Calculated properties

With r2SCAN meta-GGA, we obtain for TaNi4Al3 (R-3m) a states at the Fermi level of 0.51 per eV per atom.

Calculations on In6Pd6Ca (Immm) with r2SCAN meta-GGA yield a states at the Fermi level of 0.59 per eV per atom.

Calculations on IrFe2Cr (I4/mmm) with r2SCAN meta-GGA yield a states at the Fermi level of 0.78 per eV per atom.

Calculations on Au2NiAl (P4mm) with r2SCAN meta-GGA yield a states at the Fermi level of 0.34 per eV per atom.

Calculations on Al5PtPdSr (Imm2) with r2SCAN meta-GGA yield a states at the Fermi level of 0.29 per eV per atom.

Calculations on SnZn4Au2 (P4_2/mnm) with r2SCAN meta-GGA yield a states at the Fermi level of 0.32 per eV per atom.

Calculations on Nb14TaHf (Cmmm) with r2SCAN meta-GGA yield a states at the Fermi level of 1.40 per eV per atom.

With r2SCAN meta-GGA, we obtain for Sn2GaPd8 (Immm) a states at the Fermi level of 0.29 per eV per atom.

With r2SCAN+rVV10, we obtain for Pu2ThCs3Se6 (C2/m) a states at the Fermi level of 0.75 per eV per atom.

Calculations on VTi2 (Cmmm) with r2SCAN meta-GGA yield a states at the Fermi level of 1.18 per eV per atom.

Calculations on Zr3Sc2 (R-3m) with r2SCAN meta-GGA yield a states at the Fermi level of 1.39 per eV per atom.

Calculations on Bi2In9Mg (P4/mmm) with r2SCAN meta-GGA yield a states at the Fermi level of 0.44 per eV per atom.

Calculations on GaAuV4 (Cmmm) with r2SCAN meta-GGA yield a states at the Fermi level of 0.92 per eV per atom.

Calculations on GaMn12Sc2Ge11 (P-6m2) with r2SCAN meta-GGA yield a states at the Fermi level of 0.30 per eV per atom.

Calculations on MnAg2KCl6 (P1) with r2SCAN+U+rVV10 yield a states at the Fermi level of 0.19 per eV per atom.

Calculations on HfTi2Ru (Immm) with r2SCAN meta-GGA yield a states at the Fermi level of 1.00 per eV per atom.